Calculated properties

With HSE06, we obtain for trigonal CdZnFr2I6 (P-3m1, No. 164) (using the Fr2MgZnI6 cell parameters) a calculated E_g^dir of 3.028 eV.